RuFe₃ (P6₃/mmc, hexagonal) / LDA / mean density of states in a window of roughly ±0.4 eV centred on EF: 1.160 states/eV per atom
CuNi₃Ca₂Si₂ (P3m1, trigonal) / PBEsol / formation enthalpy: -0.51 eV per atom
RuCoFeCr (I4̄m2, tetragonal), 1 + 1 superlattice / PBEsol (remark: doubtful) / mean density of states in a window of roughly ±0.4 eV centred on EF: 1.225 states/eV per atom / spin polarization near the Fermi level: -0.31 % / largest local magnetic moment (spin contribution): 1.532 Bohr magnetons
Na2NiCuAs2 (P-6m2) / SevenNet-l3i5 (machine-learned potential) / Hill shear modulus: 13.57 GPa / Hill Young's modulus EH: 36.99 GPa / C11: 111.0 GPa / C12: 85.96 GPa / C13: 21.27 GPa / C33: 35.00 GPa
Co₂Mo₂WTaTi₂ (Pmm2, orthorhombic), 1 + 1 superlattice / r2SCAN / mean density of states in a window of roughly ±0.4 eV centred on EF: 0.795 states/eV per atom / spin polarization near the Fermi level: 22.41 % / largest local magnetic moment (spin contribution): 1.606 Bohr magnetons
Cu₂LaCaSi₄ (Amm2, orthorhombic) / WC (remark: doubtful: it includes the strain energy of another functional's geometry) / formation enthalpy: -0.53 eV per atom
IrHf (P4/mmm, tetragonal) / optB88-vdW / computed VBM–CBM gap: 0.00 eV
ordered Zr₂Te₀.₂₅Se₀.₅S₀.₂₅ (Cm, monoclinic), 1 + 1 superlattice / HSE06 / formation enthalpy: -0.98 eV per atom
Cu₂LaMg (P6₃/mmc, hexagonal) / PBEsol / atomic volume: 20.0 Å³ per atom
Mg3ZnSe2Te2 (Pmm2) / HSE06 / effective mass of electrons: 0.20 m_0
CrCoGa (I4mm) / MACE-MPA-0 (machine-learned potential) / incompressibility: 126 GPa
HfCo₂SiGe (P4/mmm, tetragonal), 2 + 2 superlattice / PBEsol / mean density of states in a window of roughly ±0.4 eV centred on EF: 0.624 states/eV per atom
CoFe₂Cr (I4̄m2, tetragonal) / PBEsol (remark: doubtful) / atomic volume: 10.3 Å³ per atom
ZrTl3Cd3 (R3m), 2 + 2 superlattice / r2SCAN-L / computed VBM–CBM gap: 0.00 eV
Sn₂NiAuPd (P3m1, trigonal) / r2SCAN / unit-cell edge length a: 4.394 Å / c-axis length: 5.503 Å / density ρ: 10.82 g/cm3 / mean nearest-neighbour distance: 2.657 Å / average distance between Pd and its 11 nearest neighbours: 2.798 Å
WVTa₄ (Pmmm, orthorhombic), 1 + 1 superlattice / PBEsol / mean density of states in a window of roughly ±0.4 eV centred on EF: 1.219 states/eV per atom